Relaxed structures from a DFT study of these cases:
- a Si dangling bond (backed by two C and one N) with added Cl near the interface of nitrided SiO2 on 4H-SiC(11-20)
- a Si dangling bond (backed by two C and one N) near the interface of nitrided SiO2 on 4H-SiC(11-20)

They can include metastable forms and reference structures, such as a clean host or a free molecule. Learned potentials proposed many of the starting structures, and made any amorphous part.

A periodic cell (C68ClH3N12O60Si107), relaxed in HSE06:
251
Lattice="10.6618 0 0 0 10.0772 0 0.2082 1.0451 27.3764" pbc="T T T"
Si 2.654 0.187 0.615
C 2.746 2.14 0.587
Si 0.975 2.886 0.653
Si 9.985 5.397 0.694
Si 6.228 7.814 0.732
C 6.335 9.686 0.725
Si 8.043 0.399 0.77
Si 6.289 2.851 0.792
Si 4.627 5.287 0.79
Si 0.976 7.846 0.792
N 7.872 2.148 0.93
N 0.904 4.646 0.858
N 6.244 4.6 0.906
N 4.662 7.034 0.922
N 10.054 7.142 0.917
N 1.036 9.606 0.871
C 0.069 2.123 2.139
C 8.971 4.663 2.125
C 3.651 9.655 2.127
Si 0.106 0.235 2.183
Si 5.406 0.259 2.21
Si 3.613 2.742 2.21
Si 8.942 2.774 2.181
C 3.618 4.637 2.224
Si 1.856 5.269 2.203
Si 7.202 5.277 2.198
C 1.917 7.147 2.227
C 7.247 7.163 2.156
Si 3.683 7.748 2.212
Si 9.02 7.794 2.19
C 8.998 9.693 2.179
C 5.374 2.139 2.25
Si 2.756 0.208 3.706
Si 8.105 0.238 3.739
C 2.727 2.106 3.725
C 8.098 2.14 3.749
Si 0.954 2.741 3.717
C 0.974 4.633 3.74
Si 9.864 5.272 3.717
C 9.876 7.171 3.745
Si 6.341 7.787 3.727
C 0.978 9.675 3.739
C 6.325 9.679 3.728
Si 6.308 2.756 3.757
C 6.324 4.649 3.752
Si 4.537 5.265 3.754
C 4.563 7.165 3.761
Si 0.999 7.783 3.75
Si 0.102 0.224 5.273
Si 5.435 0.223 5.263
C 0.089 2.116 5.262
C 5.42 2.117 5.276
Si 3.641 2.734 5.261
Si 8.98 2.746 5.276
C 3.649 4.624 5.275
C 8.983 4.634 5.256
Si 1.874 5.257 5.266
Si 7.211 5.267 5.273
C 1.892 7.153 5.271
C 7.224 7.16 5.26
Si 3.667 7.781 5.278
Si 8.996 7.784 5.272
C 3.658 9.669 5.251
C 8.989 9.672 5.268
C 2.761 2.11 6.798
C 8.092 2.115 6.807
Si 0.988 2.735 6.792
Si 6.317 2.739 6.801
C 0.991 4.623 6.795
C 6.323 4.627 6.801
Si 4.548 5.255 6.801
Si 9.882 5.259 6.787
C 4.558 7.15 6.805
C 9.89 7.152 6.793
Si 1.002 7.775 6.796
Si 6.331 7.778 6.79
C 0.996 9.663 6.805
C 6.325 9.665 6.794
Si 2.769 10.295 6.794
Si 8.1 10.299 6.799
C 0.102 2.104 8.324
C 5.431 2.108 8.325
Si 3.658 2.731 8.331
Si 8.99 2.731 8.333
C 3.661 4.619 8.329
C 8.993 4.619 8.317
Si 1.888 5.251 8.319
Si 7.221 5.255 8.324
C 1.899 7.144 8.315
C 7.229 7.147 8.312
Si 3.671 7.771 8.335
Si 9.002 7.771 8.318
C 3.664 9.659 8.329
C 8.998 9.659 8.326
Si 0.11 10.29 8.341
Si 5.438 10.293 8.324
Si 6.324 2.73 9.849
C 0.999 4.609 9.845
Si 9.887 5.243 9.843
C 9.902 7.138 9.835
Si 1.017 7.762 9.842
Si 6.345 7.768 9.843
C 6.336 9.655 9.848
C 2.77 2.099 9.869
C 8.098 2.102 9.868
Si 0.993 2.72 9.854
C 6.333 4.617 9.852
Si 4.562 5.248 9.854
C 4.573 7.143 9.866
C 1.007 9.65 9.883
Si 2.782 10.28 9.873
Si 8.111 10.287 9.857
C 0.105 2.088 11.38
C 5.448 2.107 11.375
Si 3.66 2.723 11.4
Si 8.989 2.71 11.403
C 3.686 4.616 11.385
C 8.989 4.602 11.377
Si 1.904 5.231 11.364
Si 7.216 5.246 11.381
C 1.919 7.136 11.35
C 7.241 7.143 11.361
Si 3.698 7.755 11.409
Si 9.025 7.765 11.358
C 3.677 9.651 11.413
C 9.001 9.657 11.386
Si 0.117 10.27 11.428
Si 5.46 10.284 11.381
Si 0.971 2.678 12.928
Si 6.327 2.719 12.923
C 1.004 4.577 12.893
Si 4.557 5.236 12.945
Si 9.92 5.25 12.862
C 9.959 7.131 12.865
Si 1.061 7.746 12.896
Si 6.388 7.751 12.921
C 6.366 9.646 12.919
Si 8.137 10.258 12.949
C 2.74 2.089 12.962
C 8.097 2.088 12.99
C 6.339 4.61 12.953
C 4.624 7.12 12.979
C 1.012 9.635 13.027
Si 2.773 10.28 12.956
N 2.074 7.043 14.137
N 10.652 1.97 14.236
N 5.316 2.063 14.189
N 7.405 7.094 14.199
N 3.575 4.552 14.259
Si 1.973 5.309 14.315
Si 9.008 7.783 14.33
N 9.07 9.535 14.265
Si 3.731 2.796 14.374
Si 9.105 2.758 14.429
C 9.077 4.644 14.443
Si 7.312 5.342 14.389
Si 3.632 7.749 14.44
C 3.71 9.616 14.432
Si 5.423 10.374 14.352
Si 10.648 10.293 14.504
H 3.191 9.976 15.328
O 1.011 5.111 15.617
O 9.748 7.104 15.623
O 6.312 9.943 15.636
O 6.493 4.926 15.71
Si 10.089 5.501 15.762
O 3.268 2.323 15.863
O 4.072 7.166 15.894
O 0.434 9.889 16.036
Cl 8.437 2.128 16.247
Si 5.994 4.863 17.23
Si 5.996 10.09 17.205
Si 4.103 2.473 17.256
O 9.703 5.107 17.258
O 5.328 1.454 17.415
O 4.648 3.982 17.353
Si 4.516 7.39 17.43
O 4.991 8.911 17.611
Si 0.416 9.876 17.673
O 5.696 6.353 17.76
O 7.145 4.207 18.103
O 7.324 9.987 18.065
O 0.542 1.307 18.21
O 1.154 3.787 18.235
O 1.722 9.104 18.223
O 3.102 2.076 18.434
O 9.765 9.225 18.378
O 3.341 7.158 18.518
Si 10.486 4.608 18.565
Si 1.578 2.361 18.827
Si 8.361 9.447 19.159
Si 2.607 8.343 19.345
O 9.433 3.665 19.359
O 0.295 5.903 19.371
Si 7.86 4.023 19.513
O 7.758 8.077 19.794
O 3.744 9.288 20.011
O 7.077 2.8 20.216
O 7.854 5.456 20.254
O 8.457 10.576 20.326
O 1.554 2.39 20.429
O 1.653 7.77 20.525
Si 0.505 6.662 20.762
Si 8.173 6.92 20.847
Si 7.318 1.418 21.032
O 5.983 10.554 21.087
O 9.725 7.259 21.169
Si 4.481 9.944 21.293
O 3.61 1.148 21.686
Si 2.232 1.942 21.8
O 0.908 5.648 21.953
O 7.374 6.915 22.244
O 4.43 8.799 22.436
O 1.123 1.029 22.538
O 7.873 1.974 22.457
O 2.608 3.22 22.715
O 9.595 4.083 22.794
O 6.951 4.385 23.048
Si 8.199 3.358 23.248
Si 10.752 5.148 23.252
Si 6.764 5.962 23.411
O 5.221 6.469 23.602
Si 4.928 8.072 23.784
O 10.079 6.389 24
O 6.376 8.687 24.088
Si 0.927 10.931 24.124
Si 2.266 3.447 24.272
O 1.147 4.595 24.332
O 10.023 10.892 24.42
O 1.737 9.644 24.613
O 8.441 2.925 24.795
O 7.598 6.118 24.799
O 1.594 2.115 24.887
O 3.943 8.392 25.027
O 3.577 3.778 25.132
O 8.883 8.35 25.071
Si 9.05 6.745 25.17
Si 7.422 9.013 25.241
O 7.51 10.609 25.156
Si 8.83 1.437 25.288
Si 2.795 9.254 25.764
Si 4.061 4.008 26.648
O 9.542 6.18 26.602
O 6.916 8.402 26.64
O 3.38 10.549 26.603
O 9.221 1.328 26.843
O 5.609 3.48 26.844
H 0.44 3.624 26.797
O 1.941 8.382 26.822
O 4.143 5.633 26.862
H 6.013 11.081 27.208

A periodic cell (C68H4N12O60Si107), relaxed in r2SCAN:
251
Lattice="10.6618 0 0 0 10.0772 0 0.2082 1.0451 27.3764" pbc="T T T"
Si 2.667 0.192 0.594
C 2.756 2.15 0.571
Si 0.982 2.895 0.641
Si 9.991 5.405 0.685
Si 6.24 7.827 0.711
C 6.35 9.7 0.707
Si 8.06 0.414 0.755
Si 6.302 2.868 0.774
N 0.914 4.658 0.848
Si 4.633 5.306 0.774
Si 0.988 7.85 0.785
N 7.887 2.166 0.912
N 6.254 4.619 0.89
N 4.667 7.054 0.906
N 10.059 7.154 0.901
N 1.046 9.613 0.855
C 0.08 2.138 2.133
C 8.979 4.68 2.121
C 7.252 7.182 2.147
C 3.661 9.671 2.118
Si 0.117 0.249 2.173
Si 5.418 0.275 2.198
C 5.387 2.157 2.238
Si 3.624 2.758 2.201
Si 8.953 2.791 2.173
C 3.628 4.654 2.214
Si 1.865 5.284 2.197
Si 7.21 5.295 2.189
C 1.922 7.163 2.229
Si 3.69 7.766 2.204
Si 9.026 7.811 2.181
C 9.007 9.71 2.172
Si 2.766 0.228 3.704
Si 8.115 0.257 3.738
C 2.738 2.127 3.721
C 8.108 2.16 3.745
Si 0.964 2.76 3.716
C 0.983 4.652 3.739
C 6.332 4.669 3.747
Si 9.871 5.292 3.718
C 9.88 7.192 3.744
Si 6.347 7.808 3.725
C 0.987 9.695 3.737
C 6.332 9.7 3.725
Si 6.317 2.776 3.752
Si 4.543 5.285 3.751
C 4.568 7.185 3.758
Si 1.006 7.803 3.754
Si 0.11 0.247 5.276
Si 5.443 0.246 5.266
C 0.098 2.139 5.267
C 5.43 2.14 5.276
Si 3.65 2.757 5.263
Si 8.988 2.769 5.278
C 3.656 4.647 5.277
C 8.99 4.657 5.26
Si 1.879 5.279 5.271
Si 7.216 5.29 5.273
C 1.895 7.176 5.28
C 7.228 7.184 5.264
Si 3.672 7.804 5.28
Si 9.001 7.807 5.276
C 3.665 9.692 5.255
C 8.996 9.695 5.273
C 2.769 2.136 6.804
C 8.1 2.141 6.814
Si 0.994 2.761 6.802
Si 6.324 2.765 6.806
C 0.997 4.649 6.806
C 6.329 4.654 6.804
Si 4.553 5.281 6.807
Si 9.887 5.285 6.797
C 4.561 7.177 6.814
C 9.893 7.178 6.805
Si 1.007 7.801 6.809
Si 6.336 7.804 6.799
C 1.002 9.689 6.816
C 6.331 9.692 6.804
Si 2.776 10.321 6.803
Si 8.108 10.325 6.809
C 0.108 2.134 8.34
C 5.437 2.138 8.334
Si 3.662 2.76 8.341
Si 8.995 2.76 8.347
C 3.666 4.649 8.339
C 8.999 4.649 8.331
Si 1.892 5.279 8.336
Si 7.225 5.284 8.33
C 1.9 7.174 8.335
C 7.231 7.178 8.328
Si 3.675 7.8 8.349
Si 9.006 7.8 8.335
C 3.668 9.689 8.344
C 9.002 9.689 8.344
Si 5.444 10.322 8.34
Si 0.116 10.319 8.357
C 2.773 2.132 9.881
C 8.104 2.135 9.885
Si 0.995 2.752 9.878
Si 6.329 2.761 9.862
C 1.004 4.641 9.868
C 6.337 4.65 9.858
Si 4.565 5.28 9.868
Si 9.891 5.275 9.864
C 4.575 7.176 9.884
C 9.904 7.17 9.861
Si 1.02 7.794 9.869
Si 6.349 7.802 9.864
C 1.009 9.683 9.905
C 6.339 9.688 9.874
Si 2.786 10.313 9.892
Si 8.116 10.319 9.882
C 0.105 2.124 11.413
C 5.448 2.14 11.39
Si 8.987 2.745 11.43
Si 3.659 2.758 11.413
C 8.995 4.639 11.4
C 3.69 4.652 11.403
Si 1.907 5.263 11.394
Si 7.221 5.285 11.383
C 1.919 7.17 11.387
C 7.243 7.184 11.39
Si 3.699 7.793 11.43
Si 9.029 7.8 11.392
C 3.678 9.688 11.439
C 9.001 9.69 11.421
Si 5.463 10.319 11.413
Si 0.118 10.305 11.455
Si 6.325 2.765 12.936
C 1.012 4.615 12.934
C 6.345 4.654 12.937
Si 9.929 5.28 12.898
C 9.959 7.168 12.912
Si 1.065 7.781 12.941
C 2.733 2.131 12.975
C 8.091 2.124 13.009
Si 0.96 2.711 12.975
Si 4.562 5.284 12.961
C 4.623 7.165 13.001
Si 6.387 7.792 12.958
C 6.361 9.69 12.977
Si 2.773 10.322 12.985
Si 8.135 10.298 12.989
C 1.015 9.669 13.056
N 5.298 2.137 14.207
N 2.078 7.09 14.203
N 7.399 7.121 14.245
N 10.648 1.993 14.296
N 3.577 4.613 14.281
N 9.066 9.574 14.325
Si 3.715 2.858 14.377
Si 1.965 5.353 14.369
Si 7.34 5.356 14.365
Si 9.009 7.812 14.388
Si 5.405 10.457 14.396
Si 9.069 2.768 14.499
C 9.094 4.668 14.469
Si 3.649 7.798 14.475
C 3.71 9.667 14.472
Si 10.659 10.318 14.541
H 3.187 10.023 15.37
O 6.525 4.787 15.624
O 1.009 5.128 15.688
O 9.744 7.121 15.689
O 6.278 10.182 15.729
H 8.483 2.297 15.773
O 3.166 2.415 15.844
Si 10.074 5.506 15.829
O 4.183 7.243 15.911
O 0.467 9.873 16.062
Si 6.04 4.845 17.135
O 4.588 4.167 17.238
Si 3.64 2.892 17.32
O 9.607 5.089 17.303
Si 6.167 10.104 17.321
Si 4.746 7.383 17.418
O 5.999 6.391 17.589
O 5.181 8.908 17.713
Si 0.681 9.657 17.666
O 7.644 9.908 17.884
O 5.705 1.478 17.976
O 7.042 4.022 18.044
O 1.78 8.517 17.985
O 4.257 1.577 18.139
O 2.362 3.301 18.18
O 1.412 0.873 18.282
O 10.454 2.829 18.43
O 10.016 9.31 18.547
O 3.68 6.962 18.556
Si 9.891 4.32 18.699
Si 1.263 2.348 18.862
Si 8.531 9.503 19.165
Si 2.684 8.028 19.252
Si 7.747 4.126 19.485
O 0.407 5.147 19.459
O 7.868 8.187 19.856
O 3.615 9.145 19.989
O 7.446 5.576 20.154
O 7.097 2.88 20.289
O 1.695 7.323 20.32
O 8.472 10.692 20.271
O 1.481 2.422 20.447
Si 0.559 6.23 20.644
Si 8.147 6.892 20.787
O 9.758 6.87 20.877
O 5.953 10.512 20.944
Si 7.263 1.429 20.997
Si 4.436 9.902 21.177
O 3.594 1.148 21.501
Si 2.223 1.917 21.767
O 0.955 5.49 22.016
O 7.531 6.918 22.28
O 4.427 8.839 22.404
O 1.166 0.959 22.531
O 7.755 1.902 22.484
O 2.626 3.158 22.726
O 9.554 3.989 22.712
O 6.941 4.384 23.02
Si 8.145 3.305 23.22
Si 10.71 5.024 23.26
Si 6.795 5.967 23.386
O 5.252 6.497 23.509
Si 4.948 8.094 23.737
O 10.034 6.286 23.973
O 6.399 8.703 24.051
Si 0.955 10.869 24.12
Si 2.265 3.38 24.282
O 1.057 4.438 24.371
O 10.044 10.897 24.398
O 1.725 9.559 24.616
O 8.434 2.917 24.775
O 7.565 6.101 24.817
O 1.674 2.013 24.905
O 8.9 8.316 25.031
O 3.975 8.382 25.004
O 3.567 3.796 25.119
Si 9.038 6.705 25.157
Si 7.444 8.999 25.218
O 7.542 10.596 25.159
Si 8.854 1.437 25.279
Si 2.819 9.222 25.76
Si 4.066 4.023 26.633
O 9.546 6.167 26.595
O 6.932 8.396 26.621
O 3.397 10.533 26.589
O 9.254 1.343 26.834
O 5.619 3.496 26.824
H 0.441 3.625 26.791
O 4.148 5.652 26.843
O 1.978 8.357 26.837
H 6.026 11.098 27.191
